orthorhombic GeS₂ (germanium disulfide) (space group Fdd2), (100) facet, 9.2 Å film by r²SCAN -> mean nearest-neighbour distance 2.172 Å, film thickness measured between the outermost atomic centers 8.741 Å, closest atom–atom distance 2.063 Å
tetragonal V-Ir compound VIr₈ (110) surface (space group I4/mmm), 11.4 Å film by r²SCAN -> mean nearest-neighbour distance 2.621 Å, film thickness measured between the outermost atomic centers 9.355 Å, closest atom–atom distance 2.584 Å
tetragonal magnesium mercury zinc selenide Mg₂HgZn₂Se₅ (100) surface (space group I4̄m2), 6.2 Å film by HSE -> mean nearest-neighbour distance 2.487 Å, film thickness measured between the outermost atomic centers 4.612 Å, closest atom–atom distance 2.423 Å
tetragonal VFr₂OF₅ (100) surface (space group I4mm), 9.5 Å film by HSE -> mean nearest-neighbour distance 2.086 Å, film thickness measured between the outermost atomic centers 8.914 Å, closest atom–atom distance 1.586 Å
PbCd3S4 (space group Cm), (010) surface, 4.2 Å film by HSE -> mean nearest-neighbour distance 2.490 Å, film thickness measured between the outermost atomic centers 3.083 Å, closest atom–atom distance 2.450 Å
hexagonal AlV₄C₂P (112̄0) surface (space group P6̄m2), 7.4 Å film by r²SCAN -> mean nearest-neighbour distance 2.096 Å, film thickness measured between the outermost atomic centers 6.783 Å, closest atom–atom distance 1.916 Å
BaAgSb, (100) film, about 7 Å thick (on the ordered crystal's own axes), with Cu for the outermost Ag by GGA-PBEsol -> mean nearest-neighbour distance 2.896 Å, z_max − z_min of the atomic positions 5.086 Å, nearest-neighbor distance between a substituted site and the rest of the film 2.567 Å
monoclinic Ga₄SiO₈ (001) surface (space group C2/m), 22.6 Å film by HSE -> mean nearest-neighbour distance 1.817 Å, film thickness measured between the outermost atomic centers 21.90 Å, closest atom–atom distance 1.717 Å
tetragonal barium iridium rhodium phosphide BaIrRhP₂ (100) surface (space group I4̄m2), 7.8 Å film by r²SCAN -> mean nearest-neighbour distance 2.474 Å, film thickness measured between the outermost atomic centers 7.141 Å, closest atom–atom distance 2.223 Å
monoclinic In₂BiSbTe₆ (space group Pm), 2D slab, 1 layer by r²SCAN+D3(BJ) -> mean nearest-neighbour distance 2.960 Å, z_max − z_min of the atomic positions 7.181 Å, a-axis lattice constant 4.294 Å, unit-cell parameter b 7.414 Å
Mg4Au3As (space group R-3m), (10-10) surface, 5.3 Å film by GGA-PBEsol -> mean nearest-neighbour distance 2.709 Å, film thickness measured between the outermost atomic centers 3.924 Å, closest atom–atom distance 2.654 Å
tetragonal ZnCd₄S₄Te (100) surface (space group I4̄m2), 6.2 Å film by HSE -> mean nearest-neighbour distance 2.478 Å, closest atom–atom distance 2.321 Å
Ta2Nb (space group P-3m1), (10-10) surface, 16.1 Å film by r²SCAN -> mean nearest-neighbour distance 2.776 Å, film thickness measured between the outermost atomic centers 14.47 Å, closest atom–atom distance 2.682 Å
tetragonal calcium scandium selenide CaScSe₂ (110) surface (space group P4/mmm), 5.6 Å film by r²SCAN -> mean nearest-neighbour distance 2.760 Å, film thickness measured between the outermost atomic centers 3.104 Å, closest atom–atom distance 2.674 Å
tetragonal rhodium silver silicide Rh₂AgSi (110) surface (space group P4/mmm), 6.1 Å film by r²SCAN -> mean nearest-neighbour distance 2.525 Å, film thickness measured between the outermost atomic centers 4.139 Å, closest atom–atom distance 2.378 Å
tetragonal Sc₂La₂Sb₂P (100) surface (space group I4/mmm), 7.2 Å film by r²SCAN -> mean nearest-neighbour distance 2.779 Å, film thickness measured between the outermost atomic centers 5.497 Å, closest atom–atom distance 2.423 Å
tetragonal Mo-Ni-Cu compound MoNi₂Cu (110) surface (space group P4/mmm), 3.7 Å film by r²SCAN -> mean nearest-neighbour distance 2.417 Å, film thickness measured between the outermost atomic centers 1.787 Å, closest atom–atom distance 2.400 Å
rhombohedral Sc₂PBi (112̄0) surface (space group R3m), 5.6 Å film by r²SCAN -> mean nearest-neighbour distance 2.635 Å, film thickness measured between the outermost atomic centers 4.320 Å, closest atom–atom distance 2.507 Å
tetragonal Sr₃Al₂O₆ (tristrontium aluminate) (space group I4/mmm), (101) facet, 7.4 Å film by HSE -> mean nearest-neighbour distance 2.012 Å, film thickness measured between the outermost atomic centers 7.029 Å, closest atom–atom distance 1.747 Å
rhombohedral cesium mercury phosphide Cs₄HgP₂ (112̄0) surface (space group R3̄m), 9.2 Å film by HSE -> mean nearest-neighbour distance 3.019 Å, film thickness measured between the outermost atomic centers 6.374 Å, closest atom–atom distance 2.391 Å
orthorhombic Ag-Cu compound Ag₄Cu (100) surface (space group Cmcm), 5.9 Å film by r²SCAN -> mean nearest-neighbour distance 2.734 Å, film thickness measured between the outermost atomic centers 4.170 Å, closest atom–atom distance 2.589 Å
tetragonal Y-Rh-Sn compound YRh₂Sn (100) surface (space group I4/mmm), 6.7 Å film by r²SCAN -> mean nearest-neighbour distance 2.743 Å, film thickness measured between the outermost atomic centers 4.816 Å, closest atom–atom distance 2.635 Å
tetragonal Sc-Ru-In compound Sc₂RuIn (110) surface (space group P4/mmm), 6.9 Å film by r²SCAN -> mean nearest-neighbour distance 2.815 Å, film thickness measured between the outermost atomic centers 4.914 Å, closest atom–atom distance 2.630 Å
InClBr2 (space group C2), sheet, 1 layer by HSE06+D3 -> mean nearest-neighbour distance 2.613 Å, z_max − z_min of the atomic positions 3.166 Å, a-axis lattice constant 6.639 Å, unit-cell parameter b 11.67 Å
tetragonal Rh-Ni compound RhNi₄ (110) surface (space group I4/mmm), 7.2 Å film by GGA-PBEsol -> mean nearest-neighbour distance 2.405 Å, film thickness measured between the outermost atomic centers 5.560 Å, closest atom–atom distance 2.372 Å
tetragonal ordered In₀.₈Ga₀.₂As (100) surface (space group I4̄), 4.7 Å film by r²SCAN -> mean nearest-neighbour distance 2.584 Å, film thickness measured between the outermost atomic centers 3.947 Å, closest atom–atom distance 2.401 Å
tetragonal Zr-Al compound Zr₅Al₃ (101) surface (space group I4/mcm), 9.6 Å film by r²SCAN -> mean nearest-neighbour distance 2.838 Å, film thickness measured between the outermost atomic centers 8.224 Å, closest atom–atom distance 2.711 Å
tetragonal La-In compound LaIn₆ (100) surface (space group P4/nbm), 9.8 Å film by r²SCAN -> mean nearest-neighbour distance 2.951 Å, film thickness measured between the outermost atomic centers 8.443 Å, closest atom–atom distance 2.782 Å
hexagonal manganese nitride Mn₃N (112̄0) surface (space group P6̄m2), 6.4 Å film by r²SCAN (remark: doubtful) -> mean nearest-neighbour distance 2.070 Å, film thickness measured between the outermost atomic centers 6.077 Å, closest atom–atom distance 1.932 Å
Ca-Pd-In compound CaPd₄In₂, film, in (100) orientation,, about 8 Å thick (on the ordered crystal's own axes), with Pb for the outermost In by GGA-PBEsol -> mean nearest-neighbour distance 2.748 Å, z_max − z_min of the atomic positions 6.729 Å, nearest-neighbor distance between a substituted site and the rest of the film 2.770 Å
MoAlSb (space group I4mm), (100) surface, 8.6 Å film by r²SCAN -> mean nearest-neighbour distance 2.737 Å, film thickness measured between the outermost atomic centers 7.051 Å, closest atom–atom distance 2.631 Å
Au2Al, (110) film, about 10 Å thick, with Hg for the outermost Au by GGA-PBEsol -> mean nearest-neighbour distance 2.584 Å, z_max − z_min of the atomic positions 10.14 Å, nearest-neighbor distance between a substituted site and the rest of the film 2.838 Å